Relaxed structures from a DFT study of V on Ru's site at the basal ⟨a⟩ edge dislocation in Ru (P63/mmc)

They can include metastable forms and reference structures, such as a clean host or a free molecule. Learned potentials proposed many of the starting structures, and made any amorphous part.

The defect in the dipole's cell (Ru743V), relaxed in PBEsol with the first 500 atoms held:
744
Lattice="41.8698 0 0 0.0729 25.5336 2.3305 0 0 9.3219" pbc="T T T"
Ru 9.901 5.577 0.554
Ru 4.471 1.298 0.74
Ru 15.733 1.311 0.733
Ru 7.262 1.406 0.698
Ru 10.095 1.443 0.69
Ru 12.938 1.419 0.696
Ru 4.173 5.471 0.749
Ru 16.022 5.474 0.738
Ru 7.103 5.578 0.681
Ru 13.245 5.621 0.669
Ru 26.88 0.746 0.822
Ru 29.653 0.678 0.839
Ru 32.44 0.684 0.839
Ru 35.215 0.752 0.82
Ru 24.102 0.865 0.804
Ru 37.989 0.869 0.803
Ru 21.319 1.009 0.784
Ru 40.768 1.008 0.784
Ru 1.676 1.15 0.764
Ru 18.534 1.159 0.763
Ru 29.698 4.915 0.788
Ru 32.416 4.92 0.789
Ru 26.981 4.971 0.786
Ru 35.134 4.976 0.785
Ru 24.264 5.072 0.781
Ru 37.849 5.077 0.781
Ru 21.541 5.201 0.775
Ru 40.57 5.202 0.775
Ru 1.43 5.335 0.768
Ru 18.815 5.339 0.767
Ru 8.628 3.496 1.405
Ru 11.547 3.532 1.365
Ru 0.19 3.17 1.537
Ru 20.036 3.173 1.536
Ru 2.963 3.311 1.514
Ru 17.249 3.324 1.504
Ru 5.788 3.47 1.456
Ru 14.428 3.473 1.461
Ru 36.436 7.144 1.549
Ru 38.963 11.541 1.546
Ru 28.304 2.821 1.577
Ru 31.051 2.791 1.58
Ru 33.801 2.825 1.576
Ru 25.554 2.906 1.566
Ru 36.548 2.911 1.566
Ru 22.799 3.031 1.552
Ru 39.3 3.033 1.553
Ru 39.115 7.257 1.551
Ru 20.35 7.39 1.56
Ru 41.782 7.389 1.557
Ru 2.553 7.53 1.575
Ru 17.712 7.539 1.58
Ru 5.15 7.698 1.622
Ru 15.136 7.723 1.636
Ru 41.578 11.687 1.561
Ru 2.316 11.837 1.58
Ru 17.971 11.848 1.583
Ru 4.92 11.984 1.602
Ru 15.368 11.998 1.605
Ru 7.533 12.089 1.621
Ru 10.146 12.115 1.636
Ru 12.755 12.094 1.623
Ru 41.43 16 1.55
Ru 2.19 16.139 1.56
Ru 4.835 16.262 1.568
Ru 7.493 16.35 1.574
Ru 15.468 16.273 1.569
Ru 10.153 16.38 1.577
Ru 12.812 16.356 1.575
Ru 7.663 7.888 1.708
Ru 12.62 7.874 1.74
Ru 10.159 7.818 1.769
Ru 11.422 5.6 2.842
Ru 8.68 5.588 2.918
Ru 8.665 1.425 3.028
Ru 11.523 1.447 3.008
Ru 14.332 1.374 3.049
Ru 5.598 5.536 3.048
Ru 25.491 0.802 3.143
Ru 36.601 0.806 3.144
Ru 22.711 0.936 3.125
Ru 39.378 0.937 3.123
Ru 0.287 1.079 3.105
Ru 19.927 1.083 3.104
Ru 3.072 1.224 3.084
Ru 17.135 1.235 3.081
Ru 5.876 1.366 3.051
Ru 31.057 4.91 3.119
Ru 33.775 4.941 3.117
Ru 25.622 5.018 3.114
Ru 36.492 5.023 3.114
Ru 22.904 5.135 3.109
Ru 39.209 5.138 3.109
Ru 0.062 5.268 3.103
Ru 20.179 5.269 3.102
Ru 2.804 5.402 3.094
Ru 17.424 5.408 3.087
Ru 14.637 5.551 3.055
Ru 39.031 9.393 3.096
Ru 41.662 9.532 3.106
Ru 2.405 9.682 3.123
Ru 17.877 9.694 3.126
Ru 41.514 13.845 3.095
Ru 2.259 13.991 3.11
Ru 4.883 14.128 3.126
Ru 15.413 14.139 3.127
Ru 7.516 14.218 3.138
Ru 12.781 14.225 3.141
Ru 10.149 14.255 3.145
Ru 41.309 18.143 3.099
Ru 2.106 18.274 3.105
Ru 18.208 18.285 3.106
Ru 4.784 18.389 3.108
Ru 15.529 18.399 3.109
Ru 7.47 18.469 3.11
Ru 10.157 18.503 3.111
Ru 12.845 18.476 3.11
Ru 38.25 22.219 3.148
Ru 41.029 22.362 3.119
Ru 1.918 22.499 3.104
Ru 18.419 22.509 3.104
Ru 4.67 22.621 3.091
Ru 15.664 22.633 3.09
Ru 7.418 22.709 3.08
Ru 10.166 22.745 3.076
Ru 12.916 22.717 3.08
Ru 28.269 0.706 3.165
Ru 31.045 0.668 3.172
Ru 33.83 0.711 3.159
Ru 4.992 9.849 3.151
Ru 15.295 9.866 3.158
Ru 7.577 9.971 3.202
Ru 10.145 9.992 3.228
Ru 12.716 9.982 3.209
Ru 10.095 3.496 3.707
Ru 12.965 3.523 3.729
Ru 4.374 3.387 3.818
Ru 15.847 3.402 3.819
Ru 7.219 3.535 3.766
Ru 6.004 24.78 3.836
Ru 14.339 24.794 3.835
Ru 8.776 24.852 3.818
Ru 11.563 24.857 3.816
Ru 29.679 2.797 3.911
Ru 32.426 2.8 3.909
Ru 26.929 2.857 3.902
Ru 35.174 2.863 3.902
Ru 24.178 2.965 3.89
Ru 37.924 2.969 3.89
Ru 21.42 3.101 3.875
Ru 40.679 3.101 3.876
Ru 1.574 3.241 3.858
Ru 18.645 3.248 3.851
Ru 35.094 7.098 3.878
Ru 37.776 7.198 3.88
Ru 21.679 7.32 3.885
Ru 40.451 7.322 3.884
Ru 1.236 7.458 3.894
Ru 19.028 7.463 3.896
Ru 3.858 7.61 3.922
Ru 16.419 7.627 3.931
Ru 40.271 11.614 3.884
Ru 1.012 11.762 3.901
Ru 3.618 11.914 3.922
Ru 16.671 11.926 3.925
Ru 6.225 12.043 3.942
Ru 14.065 12.057 3.946
Ru 40.121 15.926 3.873
Ru 0.873 16.07 3.886
Ru 3.511 16.205 3.895
Ru 16.792 16.215 3.895
Ru 6.163 16.311 3.901
Ru 14.141 16.321 3.902
Ru 8.823 16.374 3.906
Ru 11.482 16.376 3.906
Ru 39.795 20.197 3.889
Ru 0.649 20.329 3.881
Ru 3.369 20.455 3.876
Ru 16.955 20.466 3.876
Ru 6.086 20.557 3.871
Ru 8.803 20.618 3.868
Ru 11.521 20.618 3.868
Ru 14.239 20.567 3.871
Ru 36.747 24.236 3.919
Ru 39.541 24.381 3.892
Ru 0.451 24.524 3.873
Ru 19.899 24.53 3.872
Ru 3.228 24.663 3.855
Ru 17.116 24.674 3.852
Ru 6.408 7.809 3.983
Ru 13.884 7.835 4.021
Ru 8.841 12.116 3.961
Ru 11.449 12.112 3.962
Ru 8.9 7.882 4.086
Ru 11.399 7.853 4.086
Ru 10.269 5.571 5.209
Ru 13.051 5.58 5.301
Ru 21.319 1.009 5.445
Ru 40.768 1.008 5.445
Ru 1.677 1.151 5.426
Ru 18.533 1.158 5.423
Ru 4.471 1.296 5.399
Ru 15.732 1.314 5.398
Ru 7.263 1.408 5.362
Ru 10.099 1.441 5.35
Ru 12.938 1.415 5.354
Ru 29.699 4.918 5.45
Ru 32.417 4.917 5.449
Ru 26.981 4.971 5.446
Ru 35.133 4.976 5.447
Ru 24.264 5.072 5.442
Ru 37.85 5.078 5.442
Ru 21.542 5.2 5.436
Ru 40.57 5.203 5.437
Ru 1.424 5.335 5.429
Ru 18.805 5.34 5.428
Ru 4.2 5.466 5.408
Ru 16.055 5.485 5.403
Ru 6.974 5.611 5.356
Ru 37.711 9.328 5.423
Ru 40.349 9.462 5.431
Ru 1.101 9.605 5.444
Ru 19.177 9.613 5.447
Ru 40.21 13.77 5.416
Ru 0.951 13.918 5.433
Ru 3.57 14.062 5.449
Ru 39.986 18.074 5.423
Ru 0.77 18.21 5.434
Ru 3.444 18.335 5.437
Ru 16.87 18.346 5.438
Ru 6.126 18.435 5.439
Ru 14.188 18.442 5.44
Ru 8.813 18.493 5.441
Ru 11.502 18.498 5.441
Ru 0.54 22.431 5.442
Ru 19.799 22.439 5.442
Ru 3.295 22.563 5.428
Ru 17.041 22.574 5.428
Ru 6.044 22.671 5.416
Ru 8.793 22.734 5.408
Ru 11.54 22.739 5.406
Ru 14.29 22.681 5.415
Ru 26.879 0.745 5.482
Ru 29.655 0.68 5.501
Ru 32.442 0.682 5.499
Ru 35.215 0.753 5.481
Ru 24.102 0.865 5.465
Ru 37.99 0.869 5.463
Ru 3.703 9.761 5.466
Ru 16.585 9.782 5.469
Ru 6.28 9.925 5.505
Ru 14.003 9.938 5.516
Ru 16.725 14.076 5.45
Ru 6.198 14.183 5.463
Ru 8.833 14.246 5.474
Ru 14.098 14.19 5.466
Ru 11.465 14.251 5.474
Ru 39.644 22.291 5.46
Ru 8.864 9.995 5.552
Ru 11.425 9.997 5.553
Ru 8.654 3.524 6.037
Ru 5.778 3.46 6.131
Ru 11.563 3.492 6.06
Ru 14.411 3.491 6.104
Ru 10.173 24.868 6.145
Ru 28.303 2.821 6.237
Ru 31.052 2.791 6.241
Ru 33.8 2.825 6.238
Ru 25.555 2.905 6.227
Ru 36.549 2.911 6.227
Ru 22.8 3.03 6.213
Ru 39.301 3.033 6.214
Ru 0.189 3.17 6.199
Ru 20.034 3.174 6.195
Ru 2.968 3.313 6.171
Ru 17.253 3.323 6.17
Ru 36.436 7.144 6.209
Ru 39.115 7.258 6.212
Ru 20.35 7.39 6.219
Ru 41.782 7.389 6.219
Ru 2.556 7.528 6.234
Ru 17.717 7.541 6.242
Ru 38.963 11.541 6.207
Ru 41.578 11.687 6.222
Ru 2.316 11.837 6.241
Ru 17.971 11.849 6.244
Ru 41.43 15.999 6.211
Ru 2.19 16.139 6.221
Ru 4.835 16.262 6.229
Ru 7.493 16.349 6.235
Ru 15.468 16.273 6.23
Ru 10.152 16.38 6.238
Ru 12.812 16.356 6.235
Ru 38.414 20.13 6.224
Ru 41.158 20.264 6.215
Ru 2.01 20.394 6.209
Ru 18.316 20.404 6.209
Ru 4.727 20.509 6.204
Ru 15.597 20.52 6.204
Ru 7.445 20.594 6.2
Ru 10.162 20.626 6.198
Ru 12.879 20.6 6.2
Ru 38.146 24.308 6.234
Ru 21.291 24.456 6.213
Ru 40.931 24.453 6.213
Ru 1.84 24.595 6.194
Ru 18.507 24.604 6.193
Ru 4.617 24.726 6.174
Ru 15.727 24.736 6.174
Ru 7.388 24.823 6.159
Ru 12.949 24.831 6.153
Ru 5.148 7.696 6.282
Ru 15.139 7.734 6.302
Ru 4.92 11.984 6.263
Ru 15.369 11.998 6.266
Ru 7.533 12.088 6.28
Ru 10.145 12.115 6.297
Ru 12.755 12.094 6.286
Ru 35.341 24.166 6.268
Ru 10.139 7.82 6.431
Ru 7.669 7.877 6.381
Ru 12.633 7.89 6.387
Ru 8.727 5.606 7.514
Ru 11.46 5.591 7.553
Ru 3.073 1.223 7.745
Ru 17.135 1.237 7.741
Ru 5.872 1.363 7.715
Ru 8.673 1.441 7.674
Ru 11.529 1.432 7.689
Ru 14.325 1.382 7.705
Ru 5.578 5.539 7.727
Ru 14.614 5.551 7.693
Ru 7.418 22.709 7.742
Ru 10.167 22.744 7.737
Ru 12.915 22.716 7.74
Ru 28.265 0.705 7.822
Ru 31.051 0.667 7.833
Ru 33.826 0.711 7.824
Ru 25.493 0.8 7.807
Ru 36.601 0.808 7.803
Ru 22.712 0.935 7.785
Ru 39.378 0.937 7.785
Ru 0.286 1.079 7.766
Ru 19.926 1.083 7.765
Ru 31.057 4.91 7.78
Ru 33.775 4.941 7.779
Ru 25.622 5.018 7.775
Ru 36.492 5.023 7.775
Ru 22.904 5.135 7.77
Ru 39.209 5.138 7.77
Ru 0.06 5.268 7.764
Ru 20.178 5.269 7.763
Ru 2.807 5.401 7.752
Ru 17.427 5.41 7.752
Ru 39.031 9.393 7.757
Ru 41.662 9.532 7.768
Ru 2.405 9.682 7.783
Ru 17.878 9.694 7.788
Ru 4.992 9.846 7.812
Ru 15.296 9.871 7.82
Ru 41.515 13.844 7.756
Ru 2.259 13.991 7.771
Ru 4.883 14.127 7.786
Ru 15.413 14.14 7.789
Ru 7.516 14.219 7.8
Ru 12.781 14.225 7.801
Ru 10.149 14.255 7.806
Ru 41.309 18.143 7.761
Ru 2.105 18.275 7.767
Ru 18.207 18.285 7.767
Ru 4.785 18.389 7.769
Ru 15.53 18.399 7.77
Ru 7.469 18.47 7.771
Ru 10.158 18.503 7.772
Ru 12.845 18.476 7.771
Ru 38.255 22.221 7.804
Ru 41.028 22.362 7.781
Ru 1.919 22.499 7.765
Ru 18.419 22.508 7.765
Ru 4.671 22.622 7.751
Ru 15.664 22.633 7.752
Ru 7.572 9.978 7.861
Ru 10.147 9.992 7.889
Ru 12.711 9.979 7.872
Ru 7.233 3.523 8.403
Ru 10.09 3.501 8.373
Ru 12.978 3.547 8.415
Ru 21.419 3.101 8.536
Ru 40.678 3.101 8.538
Ru 1.576 3.241 8.517
Ru 18.647 3.249 8.515
Ru 4.365 3.387 8.488
Ru 15.836 3.402 8.469
Ru 35.094 7.1 8.539
Ru 37.776 7.197 8.541
Ru 21.679 7.32 8.545
Ru 40.451 7.322 8.545
Ru 40.271 11.614 8.545
Ru 40.12 15.926 8.534
Ru 0.873 16.071 8.547
Ru 39.789 20.197 8.549
Ru 0.649 20.33 8.542
Ru 3.37 20.455 8.537
Ru 16.956 20.466 8.537
Ru 6.086 20.557 8.532
Ru 8.803 20.615 8.529
Ru 11.521 20.622 8.529
Ru 14.238 20.566 8.532
Ru 0.45 24.524 8.534
Ru 19.899 24.531 8.533
Ru 3.229 24.663 8.515
Ru 17.116 24.675 8.513
Ru 6.003 24.781 8.498
Ru 8.778 24.85 8.479
Ru 14.338 24.793 8.495
Ru 11.565 24.858 8.479
Ru 29.678 2.797 8.571
Ru 32.425 2.8 8.572
Ru 26.929 2.857 8.563
Ru 35.175 2.863 8.563
Ru 24.178 2.964 8.551
Ru 37.923 2.969 8.551
Ru 1.237 7.458 8.554
Ru 19.03 7.463 8.559
Ru 3.858 7.607 8.583
Ru 16.42 7.631 8.595
Ru 1.012 11.762 8.562
Ru 3.618 11.912 8.583
Ru 16.671 11.928 8.587
Ru 6.224 12.047 8.604
Ru 8.841 12.112 8.62
Ru 11.449 12.118 8.625
Ru 14.064 12.053 8.607
Ru 3.511 16.204 8.556
Ru 16.792 16.216 8.557
Ru 6.163 16.312 8.562
Ru 14.141 16.32 8.564
Ru 8.823 16.373 8.567
Ru 11.483 16.377 8.567
Ru 36.747 24.234 8.578
Ru 39.541 24.382 8.554
Ru 6.411 7.811 8.66
Ru 13.888 7.837 8.66
Ru 8.905 7.877 8.739
Ru 11.405 7.865 8.753
Ru 37.71 9.328 10.084
Ru 40.349 9.461 10.092
Ru 1.102 9.605 10.105
Ru 19.177 9.613 10.107
Ru 3.701 9.763 10.126
Ru 16.581 9.779 10.133
Ru 40.21 13.77 10.077
Ru 0.951 13.918 10.094
Ru 3.57 14.063 10.11
Ru 16.725 14.075 10.112
Ru 6.198 14.181 10.124
Ru 8.833 14.248 10.134
Ru 11.465 14.249 10.136
Ru 14.098 14.192 10.126
Ru 39.985 18.074 10.086
Ru 0.77 18.21 10.094
Ru 3.444 18.335 10.098
Ru 16.87 18.346 10.099
Ru 6.126 18.434 10.101
Ru 14.188 18.444 10.101
Ru 8.813 18.495 10.102
Ru 11.502 18.497 10.102
Ru 39.642 22.291 10.123
Ru 0.54 22.431 10.102
Ru 19.8 22.439 10.104
Ru 3.295 22.563 10.089
Ru 17.041 22.575 10.089
Ru 6.044 22.671 10.077
Ru 8.793 22.735 10.068
Ru 11.541 22.739 10.069
Ru 14.289 22.68 10.076
Ru 6.283 9.923 10.167
Ru 14.004 9.938 10.177
Ru 8.863 10.001 10.21
Ru 11.424 9.991 10.218
Ru 4.617 24.724 10.837
Ru 15.725 24.739 10.833
Ru 7.392 24.823 10.816
Ru 12.953 24.833 10.817
Ru 10.167 24.869 10.807
Ru 38.411 20.131 10.888
Ru 41.159 20.264 10.876
Ru 2.01 20.394 10.87
Ru 18.316 20.404 10.87
Ru 4.728 20.509 10.865
Ru 15.597 20.52 10.865
Ru 7.445 20.593 10.861
Ru 10.162 20.626 10.859
Ru 12.88 20.6 10.861
Ru 35.346 24.169 10.926
Ru 38.145 24.309 10.896
Ru 21.292 24.456 10.874
Ru 40.932 24.453 10.874
Ru 1.84 24.595 10.855
Ru 18.506 24.604 10.854
Ru 31.045 15.548 1.433
Ru 31.062 7.033 1.546
Ru 25.691 7.139 1.548
Ru 28.375 7.065 1.545
Ru 33.75 7.066 1.546
Ru 28.439 11.327 1.513
Ru 31.071 11.279 1.513
Ru 33.704 11.317 1.517
Ru 25.808 11.394 1.53
Ru 36.337 11.407 1.53
Ru 23.186 11.535 1.544
V 28.503 15.568 1.451
Ru 33.643 15.558 1.455
Ru 25.939 15.661 1.5
Ru 36.222 15.686 1.503
Ru 23.345 15.842 1.528
Ru 38.816 15.85 1.534
Ru 20.743 16.003 1.549
Ru 23.013 7.254 1.55
Ru 20.576 11.691 1.562
Ru 18.111 16.15 1.561
Ru 28.579 17.642 2.9
Ru 31.072 17.711 2.886
Ru 33.548 17.658 2.934
Ru 28.464 13.447 3.024
Ru 31.071 13.425 3.015
Ru 33.685 13.448 3.036
Ru 25.855 13.539 3.049
Ru 26.079 17.795 3.009
Ru 36.069 17.837 3.035
Ru 28.34 4.937 3.117
Ru 28.409 9.184 3.079
Ru 31.067 9.159 3.077
Ru 33.728 9.186 3.082
Ru 25.754 9.268 3.086
Ru 36.385 9.272 3.088
Ru 23.109 9.388 3.095
Ru 20.483 9.534 3.107
Ru 36.299 13.549 3.054
Ru 23.25 13.689 3.072
Ru 38.904 13.696 3.076
Ru 20.646 13.847 3.094
Ru 18.035 14.002 3.112
Ru 23.504 17.995 3.073
Ru 38.664 18.003 3.083
Ru 20.872 18.149 3.099
Ru 23.969 22.213 3.15
Ru 21.188 22.364 3.124
Ru 26.821 22.036 3.22
Ru 35.439 22.073 3.189
Ru 32.567 22.009 3.28
Ru 29.668 22.052 3.261
Ru 27.122 11.345 3.85
Ru 29.758 11.283 3.841
Ru 32.387 11.292 3.842
Ru 29.792 15.546 3.752
Ru 32.353 15.541 3.765
Ru 27.217 15.6 3.789
Ru 34.938 15.609 3.812
Ru 24.636 15.751 3.849
Ru 29.719 7.038 3.875
Ru 32.407 7.042 3.876
Ru 27.032 7.094 3.876
Ru 24.351 7.192 3.879
Ru 35.021 11.352 3.853
Ru 24.496 11.462 3.866
Ru 37.651 11.471 3.868
Ru 21.881 11.613 3.883
Ru 19.273 11.769 3.903
Ru 37.517 15.771 3.85
Ru 22.045 15.925 3.871
Ru 19.427 16.078 3.886
Ru 25.168 20.049 3.915
Ru 37.019 20.066 3.91
Ru 22.42 20.198 3.89
Ru 19.678 20.339 3.882
Ru 25.49 24.22 3.921
Ru 22.687 24.38 3.896
Ru 34.238 19.923 3.965
Ru 28.28 24.122 3.966
Ru 31.124 24.097 3.969
Ru 33.954 24.125 3.956
Ru 28.225 19.953 4.051
Ru 30.97 19.968 4.105
Ru 29.815 17.689 5.227
Ru 32.318 17.656 5.226
Ru 27.335 17.696 5.289
Ru 34.812 17.723 5.334
Ru 27.08 9.214 5.414
Ru 29.739 9.16 5.41
Ru 32.398 9.161 5.41
Ru 35.057 9.223 5.415
Ru 24.429 9.322 5.421
Ru 21.794 9.46 5.43
Ru 29.77 13.427 5.351
Ru 32.377 13.421 5.355
Ru 27.157 13.481 5.369
Ru 34.995 13.491 5.375
Ru 24.551 13.611 5.393
Ru 37.603 13.618 5.395
Ru 21.948 13.768 5.414
Ru 19.341 13.925 5.434
Ru 24.801 17.909 5.386
Ru 37.361 17.922 5.394
Ru 22.193 18.075 5.421
Ru 19.542 18.219 5.433
Ru 25.376 22.132 5.501
Ru 36.844 22.145 5.5
Ru 22.577 22.29 5.468
Ru 28.253 22.019 5.592
Ru 31.126 22.042 5.609
Ru 33.997 21.998 5.554
Ru 31.073 15.544 6.086
Ru 28.504 15.554 6.107
Ru 33.642 15.564 6.114
Ru 31.063 7.033 6.206
Ru 25.691 7.138 6.208
Ru 28.375 7.061 6.207
Ru 33.751 7.065 6.207
Ru 23.013 7.253 6.212
Ru 28.44 11.312 6.174
Ru 31.072 11.281 6.17
Ru 33.704 11.317 6.178
Ru 25.808 11.398 6.187
Ru 36.338 11.405 6.191
Ru 23.187 11.536 6.205
Ru 20.576 11.69 6.223
Ru 25.924 15.668 6.158
Ru 36.228 15.684 6.166
Ru 23.343 15.843 6.191
Ru 38.816 15.85 6.194
Ru 20.738 16.004 6.21
Ru 18.112 16.15 6.222
Ru 23.801 20.129 6.231
Ru 21.042 20.269 6.216
Ru 24.085 24.302 6.238
Ru 26.591 19.985 6.266
Ru 35.62 19.996 6.27
Ru 29.697 24.091 6.311
Ru 32.553 24.11 6.291
Ru 26.885 24.165 6.271
Ru 32.531 19.947 6.404
Ru 29.788 19.947 6.459
Ru 31.059 17.716 7.538
Ru 33.554 17.65 7.607
Ru 28.592 17.66 7.58
Ru 28.409 9.185 7.742
Ru 31.069 9.155 7.738
Ru 33.727 9.185 7.743
Ru 25.752 9.262 7.746
Ru 36.385 9.271 7.749
Ru 28.466 13.443 7.694
Ru 31.072 13.421 7.681
Ru 33.685 13.447 7.696
Ru 25.853 13.537 7.712
Ru 36.299 13.549 7.715
Ru 23.252 13.688 7.734
Ru 38.905 13.695 7.737
Ru 26.081 17.808 7.677
Ru 36.07 17.833 7.694
Ru 23.509 17.999 7.737
Ru 38.667 18.001 7.743
Ru 28.34 4.938 7.778
Ru 23.109 9.388 7.756
Ru 20.483 9.535 7.768
Ru 20.646 13.847 7.754
Ru 18.035 14.002 7.773
Ru 20.871 18.148 7.757
Ru 23.976 22.211 7.817
Ru 21.184 22.366 7.783
Ru 32.586 22.038 7.916
Ru 26.797 22.063 7.859
Ru 35.43 22.062 7.862
Ru 29.678 22.005 7.954
Ru 29.787 15.549 8.426
Ru 32.351 15.536 8.426
Ru 29.718 7.039 8.536
Ru 32.407 7.04 8.537
Ru 27.033 7.093 8.538
Ru 24.351 7.192 8.54
Ru 27.125 11.341 8.507
Ru 29.755 11.284 8.499
Ru 32.386 11.29 8.503
Ru 35.021 11.353 8.515
Ru 24.497 11.462 8.527
Ru 37.651 11.47 8.53
Ru 21.881 11.612 8.545
Ru 27.223 15.597 8.462
Ru 34.935 15.611 8.471
Ru 24.642 15.757 8.504
Ru 37.518 15.769 8.513
Ru 22.045 15.925 8.532
Ru 19.428 16.078 8.547
Ru 19.68 20.338 8.543
Ru 19.273 11.769 8.564
Ru 34.114 19.957 8.638
Ru 25.21 20.061 8.583
Ru 37.044 20.061 8.569
Ru 22.408 20.199 8.551
Ru 28.283 24.12 8.622
Ru 31.124 24.093 8.629
Ru 33.956 24.128 8.621
Ru 25.487 24.226 8.587
Ru 22.686 24.378 8.555
Ru 28.007 19.927 8.655
Ru 31.302 19.956 8.765
Ru 32.309 17.648 9.902
Ru 29.813 17.701 9.87
Ru 29.763 13.417 10.015
Ru 32.374 13.427 10.017
Ru 27.167 13.483 10.037
Ru 34.995 13.488 10.035
Ru 27.341 17.675 9.976
Ru 34.804 17.724 9.977
Ru 24.803 17.903 10.04
Ru 27.081 9.22 10.075
Ru 29.737 9.162 10.07
Ru 32.399 9.162 10.071
Ru 35.057 9.222 10.077
Ru 24.428 9.32 10.081
Ru 21.793 9.46 10.092
Ru 24.553 13.609 10.05
Ru 37.602 13.621 10.057
Ru 21.949 13.769 10.075
Ru 19.342 13.926 10.095
Ru 37.36 17.924 10.057
Ru 22.193 18.075 10.08
Ru 19.543 18.218 10.095
Ru 22.574 22.289 10.125
Ru 28.243 21.996 10.228
Ru 33.984 22.011 10.237
Ru 25.39 22.132 10.176
Ru 36.852 22.144 10.154
Ru 31.129 22.035 10.268
Ru 26.629 19.984 10.949
Ru 35.634 19.995 10.915
Ru 23.798 20.127 10.888
Ru 21.045 20.269 10.877
Ru 26.894 24.155 10.938
Ru 24.085 24.3 10.899
Ru 29.69 24.106 10.951
Ru 32.546 24.094 10.966
Ru 32.507 19.931 11.112
Ru 29.74 19.953 11.098
